{"compound": "Ba3BiO", "space_group": "Pm-3m", "method": "r2SCAN", "V/N [Å3/atom]": 32.3}
{"compound": "RbNd2CuS4", "space_group": "Cmcm", "system": "(110) surface", "method": "r²SCAN+rVV10", "γ_surf [J/m²]": 0.74}